Computed values

Nb diffusion in bulk Ru / PBEsol (remark: the same calculation in r2SCAN missed its lab check) / energy difference between substitutional Nb and the most stable state of Nb there: 0.00 eV / energy of the Nb–vacancy pair on the Ru lattice sites above the Nb ground-state configuration there: 2.90 eV